Simulation summary

Formula  Case  Functional  Remark  ²H QCC (C_Q) [MHz]  ηQ
amorphous multicomponent oxide with In, Ga and Zn cations in a mole ratio of 1:1:4  H atom (neighbours Zn at 1.60 Å (which has 3 O), Zn at 1.73 Å (4 O); nearest O at 2.62 and 2.72 Å) at interstitial H (charge -1; as H on metal; nearest metals Zn at 1.6 Å, Zn at 1.7 Å, Zn at 2.9 Å, Ga at 3.2 Å and In at 3.5 Å)  r²SCAN  such values missed their lab check, which had only other elements; a learned potential made the glass; usually not the lowest form at this charge; includes a lasting rearrangement of the glass  0.061  0.54
low-density a-InGaZnO4 (ρ = 5.24 g/cm³)  H atom (of a hydroxyl; nearest O at 0.962 and 2.98 Å; its O has Zn at 2.05 Å (which has 4 O), In at 2.16 Å (5 O)) at interstitial H (charge -1; as a hydroxyl; nearest metals Zn at 2.7 Å, In at 2.8 Å, Ga at 2.8 Å, In at 3.0 Å and Zn at 3.1 Å)  LAK on r²SCAN geometries  such values missed their lab check, which had only other elements; a learned potential made the glass; metals trap two of the electrons, and in HSE06 such forms are almost never as stable as charge +1; includes a lasting rearrangement of the glass  0.318  0.04
In-Zn-O in the amorphous phase (In:Zn at. ratio 1:3)  H atom (neighbours Zn at 1.61 Å (which has 3 O), Zn at 1.92 Å (4 O); nearest O at 2.67 and 2.70 Å) at interstitial H (charge -1; as H on metal; nearest metals Zn at 1.6 Å, Zn at 1.9 Å, In at 2.7 Å, Zn at 2.9 Å and Zn at 2.9 Å)  HSE06 on r²SCAN geometries  such values missed their lab check, which had only other elements; a learned potential made the glass; usually not the lowest form at this charge; includes a lasting rearrangement of the glass  0.051  0.47
amorphous multicomponent oxide with In, Ga and Zn cations in a mole ratio of 4:1:1  H atom (neighbours Zn at 1.74 Å (which has 3 O), In at 2.32 Å (5 O), In at 2.37 Å (5 O); nearest O at 2.50 and 2.64 Å) at interstitial H (charge -1; as H on metal; nearest metals Zn at 1.7 Å, In at 2.3 Å, In at 2.4 Å, In at 2.5 Å and In at 3.0 Å)  r²SCAN  such values missed their lab check, which had only other elements; a learned potential made the glass; usually not the lowest form at this charge; includes a lasting rearrangement of the glass  0.031  0.14
amorphous multicomponent oxide with In, Ga and Zn cations in a mole ratio of 2:1:1  H atom (neighbours In at 1.78 Å (which has 4 O), In at 2.28 Å (5 O); nearest O at 2.47 and 2.51 Å) at interstitial H (charge -1; as H on metal; nearest metals In at 1.8 Å, In at 2.3 Å, Zn at 2.4 Å, Zn at 3.0 Å and Zn at 3.1 Å)  HSE06 on r²SCAN geometries  such values missed their lab check, which had only other elements; a learned potential made the glass; usually not the lowest form at this charge  0.066  0.05
amorphous multicomponent oxide with In, Ga and Zn cations in a mole ratio of 1:3:2  H atom (of a hydroxyl; nearest O at 0.966 and 2.20 Å; its O has Ga at 1.89 Å (which has 4 O), Zn at 2.19 Å (5 O)) at interstitial H (charge -1; as a hydroxyl; nearest metals Ga at 2.4 Å, Zn at 2.7 Å, Ga at 2.9 Å, In at 3.1 Å and In at 3.2 Å)  r²SCAN  such values missed their lab check, which had only other elements; a learned potential made the glass; metals trap two of the electrons, and in HSE06 such forms are almost never as stable as charge +1; includes a lasting rearrangement of the glass  0.302  0.04
In2O3 with an amorphous structure  H atom (of a hydroxyl; nearest O at 0.971 and 2.28 Å; its O has In at 2.17 Å (which has 5 O), In at 2.19 Å (5 O), In at 2.61 Å (6 O)) at an O vacancy holding two H (charge +2; as one H on metal and a hydroxyl; the missing O was bonded to 4 In; nearest metals In at 1.9 Å, In at 2.2 Å, In at 2.3 Å, In at 2.5 Å and In at 3.7 Å)  HSE06 on r²SCAN geometries  such values missed their lab check, which had only other elements; a learned potential made the glass  0.289  0.06
In-Ga-O in the amorphous phase (In:Ga at. ratio 3:1)  H atom (neighbours Ga at 1.63 Å (which has 3 O), In at 2.03 Å (5 O); nearest O at 2.67 and 2.78 Å) at an O vacancy holding one H (charge +1; as H on metal; the missing O was bonded to 3 In and 1 Ga; nearest metals Ga at 1.7 Å, In at 2.2 Å, In at 2.5 Å, Ga at 3.3 Å and In at 3.4 Å)  LAK on r²SCAN geometries  such values missed their lab check, which had only other elements; a learned potential made the glass  0.070  0.34
amorphous In-Ga-Zn oxide (In:Ga:Zn = 4:2:3)  H atom (neighbours In at 1.84 Å (which has 5 O), Ga at 1.87 Å (4 O); nearest O at 2.43 and 2.47 Å; H at 2.16 Å) at an O vacancy holding two H (charge 0; as two H on metals; the missing O was bonded to 3 In and 1 Zn; nearest metals Zn at 2.1 Å, In at 2.2 Å, In at 2.3 Å, In at 2.5 Å and Zn at 3.1 Å)  HSE06 on r²SCAN geometries  such values missed their lab check, which had only other elements; a learned potential made the glass; the sign means little, as η is near 1  0.034  0.96
amorphous multicomponent oxide with In, Ga and Zn cations in a mole ratio of 1:1:2  H atom (of a hydroxyl; nearest O at 0.986 and 1.91 Å; its O has Ga at 2.07 Å (which has 5 O), In at 2.21 Å (6 O), In at 2.46 Å (5 O)) at interstitial H (charge -1; as a hydroxyl; nearest metals Ga at 2.5 Å, In at 2.7 Å, Ga at 2.8 Å, In at 3.0 Å and Zn at 3.1 Å)  r²SCAN  such values missed their lab check, which had only other elements; a learned potential made the glass; the structure isn't a minimum in HSE06; metals trap two of the electrons, and in HSE06 such forms are almost never as stable as charge +1; includes a lasting rearrangement of the glass  0.236  0.04
In-Zn-O in the amorphous phase (In:Zn at. ratio 5:1)  H atom (of a hydroxyl; nearest O at 0.974 and 2.25 Å; its O has In at 2.10 Å (which has 5 O), In at 2.23 Å (5 O), In at 2.30 Å (5 O)) at interstitial H (charge -1; as a hydroxyl; nearest metals In at 2.4 Å, In at 2.7 Å, In at 2.7 Å, In at 2.7 Å and In at 2.8 Å)  r²SCAN  such values missed their lab check, which had only other elements; a learned potential made the glass; it may ionize in a larger cell; metals trap two of the electrons, and in HSE06 such forms are almost never as stable as charge +1  0.269  0.03
In-Ga-O in the amorphous phase (In:Ga at. ratio 1:2)  H atom (of a hydroxyl; nearest O at 0.979 and 1.76 Å; its O has In at 2.10 Å (which has 5 O), In at 2.15 Å (6 O)) at interstitial H (charge -1; as a hydroxyl; nearest metals Ga at 2.5 Å, In at 2.6 Å, Ga at 2.7 Å, In at 2.7 Å and In at 3.5 Å)  r²SCAN  such values missed their lab check, which had only other elements; a learned potential made the glass; metals trap two of the electrons, and in HSE06 such forms are almost never as stable as charge +1; includes a lasting rearrangement of the glass  0.242  0.10
amorphous Ga-Zn oxide (Ga:Zn = 1:1)  H atom (of a hydroxyl; nearest O at 0.972 and 2.28 Å; its O has Ga at 1.87 Å (which has 4 O), Ga at 2.06 Å (5 O)) at interstitial H (charge +1; as a hydroxyl; nearest metals Ga at 2.4 Å, Ga at 2.4 Å, Ga at 2.9 Å, Ga at 3.1 Å and Ga at 3.7 Å)  LAK on r²SCAN geometries  such values missed their lab check, which had only other elements; a learned potential made the glass  0.278  0.10
amorphous In-Ga-Zn oxide (In:Ga:Zn = 3:1:2)  H atom (neighbours Ga at 1.60 Å (which has 3 O), In at 2.26 Å (4 O); nearest O at 2.54 and 2.56 Å; H at 1.98 Å) at an O vacancy holding two H (charge +2; as one H on metal and a hydroxyl; the missing O was bonded to 2 In and 1 Ga; nearest metals Ga at 1.8 Å, In at 2.2 Å, In at 2.4 Å, Ga at 3.4 Å and Zn at 3.5 Å)  HSE06 on r²SCAN geometries  such values missed their lab check, which had only other elements; a learned potential made the glass  0.070  0.18
Ga-Zn-O in the amorphous phase (Ga:Zn at. ratio 1:5)  H atom (of a hydroxyl; nearest O at 0.988 and 1.86 Å; its O has Ga at 1.89 Å (which has 4 O), Zn at 1.96 Å (4 O)) at interstitial H (charge +1; as a hydroxyl; nearest metals Ga at 2.3 Å, Zn at 2.6 Å, Ga at 2.7 Å, Zn at 2.9 Å and Zn at 3.1 Å)  LAK on r²SCAN geometries  such values missed their lab check, which had only other elements; a learned potential made the glass  0.228  0.08
Ga-Zn-O in the amorphous phase (Ga:Zn at. ratio 2:1)  H atom (of a hydroxyl; nearest O at 0.974 and 2.04 Å; its O has Ga at 1.98 Å (which has 4 O), Zn at 2.04 Å (4 O), Zn at 2.05 Å (4 O)) at an O vacancy holding two H (charge +2; as one H on metal and a hydroxyl; the missing O was bonded to 3 Ga; nearest metals Ga at 1.6 Å, Ga at 2.0 Å, Ga at 2.3 Å, Zn at 3.1 Å and Ga at 3.2 Å)  LAK on r²SCAN geometries  such values missed their lab check, which had only other elements; a learned potential made the glass  0.270  0.03
Ga2O3 with an amorphous structure  H atom (neighbours Ga at 1.56 Å (which has 3 O); nearest O at 2.75 and 2.79 Å) at an O vacancy holding one H (charge +1; as H on metal; the missing O was bonded to 3 Ga; nearest metals Ga at 1.9 Å, Ga at 2.2 Å, Ga at 2.3 Å, Ga at 3.3 Å and Ga at 3.7 Å)  LAK on r²SCAN geometries  such values missed their lab check, which had only other elements; a learned potential made the glass  0.085  0.07
amorphous In-Ga-Zn oxide (In:Ga:Zn = 5:1:3)  H atom (of a hydroxyl; nearest O at 0.996 and 1.71 Å; its O has Zn at 2.03 Å (which has 4 O), Zn at 2.08 Å (4 O), In at 2.28 Å (6 O)) at interstitial H (charge +1; as a hydroxyl; nearest metals Zn at 2.3 Å, Zn at 2.6 Å, In at 2.6 Å, In at 2.6 Å and Ga at 2.8 Å)  r²SCAN  such values missed their lab check, which had only other elements; a learned potential made the glass  0.203  0.05
amorphous In-Ga-Zn oxide (In:Ga:Zn = 1:2:1)  H atom (of a hydroxyl; nearest O at 0.973 and 2.09 Å; its O has Zn at 2.03 Å (which has 4 O), In at 2.14 Å (6 O), In at 2.44 Å (6 O)) at interstitial H (charge +1; as a hydroxyl; nearest metals Zn at 2.4 Å, In at 2.6 Å, In at 2.6 Å, Ga at 2.9 Å and Ga at 3.0 Å)  HSE06 on r²SCAN geometries  such values missed their lab check, which had only other elements; a learned potential made the glass  0.276  0.07
amorphous multicomponent oxide with In, Ga and Zn cations in a mole ratio of 1:3:6  H atom (neighbours Ga at 1.56 Å (which has 3 O); nearest O at 2.79 and 2.86 Å) at an O vacancy holding one H (charge +1; as H on metal; the missing O was bonded to 1 In, 1 Ga and 1 Zn; nearest metals Ga at 2.0 Å, Zn at 2.3 Å, In at 2.7 Å, Zn at 3.3 Å and Zn at 3.5 Å)  LAK on r²SCAN geometries  such values missed their lab check, which had only other elements; a learned potential made the glass; includes a lasting rearrangement of the glass  0.078  0.01
amorphous multicomponent oxide with In, Ga and Zn cations in a mole ratio of 3:1:1  H atom (neighbours In at 1.86 Å (which has 5 O), In at 2.12 Å (5 O); nearest O at 2.46 and 2.62 Å) at interstitial H (charge -1; as H on metal; nearest metals In at 1.9 Å, In at 2.1 Å, In at 2.9 Å, In at 3.2 Å and In at 3.7 Å)  r²SCAN  such values missed their lab check, which had only other elements; a learned potential made the glass; usually not the lowest form at this charge; includes a lasting rearrangement of the glass  0.033  0.66
amorphous multicomponent oxide with In, Ga and Zn cations in a mole ratio of 10:1:1  H atom (neighbours In at 1.81 Å (which has 4 O), In at 2.14 Å (5 O), In at 2.38 Å (5 O); nearest O at 2.43 and 2.78 Å) at an O vacancy holding one H (charge -1; as H on metal; the missing O was bonded to 4 In; nearest metals In at 2.2 Å, In at 2.2 Å, In at 2.2 Å, In at 2.3 Å and In at 3.6 Å)  LAK on r²SCAN geometries  such values missed their lab check, which had only other elements; a learned potential made the glass; it may ionize in a larger cell; metals trap two of the electrons, and in HSE06 such forms are almost never as stable as charge +1  0.056  0.30
amorphous multicomponent oxide with In, Ga and Zn cations in a mole ratio of 2:1:3  H atom (of a hydroxyl; nearest O at 1.059 and 1.34 Å; its O has Zn at 2.03 Å (which has 3 O), Zn at 2.08 Å (5 O), Zn at 2.09 Å (4 O), Zn at 2.20 Å (5 O)) at interstitial H (charge -1; as a hydroxyl; nearest metals Zn at 2.3 Å, Zn at 2.4 Å, Zn at 2.5 Å, In at 2.5 Å and Zn at 2.7 Å)  HSE06 on r²SCAN geometries  such values missed their lab check, which had only other elements; a learned potential made the glass; it may ionize in a larger cell; metals trap two of the electrons, and in HSE06 such forms are almost never as stable as charge +1; includes a lasting rearrangement of the glass  0.089  0.03
In-Ga-O in the amorphous phase (In:Ga at. ratio 2:1)  H atom (neighbours Ga at 1.93 Å (which has 4 O), In at 2.00 Å (5 O), In at 2.23 Å (3 O); nearest O at 2.45 and 2.52 Å) at an O vacancy holding one H (charge -1; as H on metal; the missing O was bonded to 3 In and 1 Ga; nearest metals In at 1.7 Å, Ga at 2.2 Å, In at 2.2 Å, Ga at 2.5 Å and Ga at 3.5 Å)  HSE06 on r²SCAN geometries  such values missed their lab check, which had only other elements; a learned potential made the glass; metals trap two of the electrons, and in HSE06 such forms are almost never as stable as charge +1  0.033  0.80
amorphous multicomponent oxide with In, Ga and Zn cations in a mole ratio of 2:1:2  H atom (neighbours Zn at 1.72 Å (which has 3 O), Zn at 1.72 Å (3 O), In at 2.34 Å (5 O); nearest O at 2.64 and 2.67 Å) at an O vacancy holding one H (charge +1; as H on metal; the missing O was bonded to 2 In and 2 Zn; nearest metals Zn at 1.8 Å, Zn at 1.9 Å, In at 2.2 Å, In at 2.6 Å and Ga at 3.4 Å)  HSE06 on r²SCAN geometries  such values missed their lab check, which had only other elements; a learned potential made the glass  -0.042  0.81